First-principles data

At the r2SCANh level, Al₇GaLa₇PbO₂₄ (space group No. 1) shows a volume per atom of 11 Å³ per atom.